Computed values

Calculations on the (001) surface of RhPt3In [Cmcm] (3.9 Å film) with r2SCAN+D3(BJ)-ATM yield a workfunction of 5.10 eV.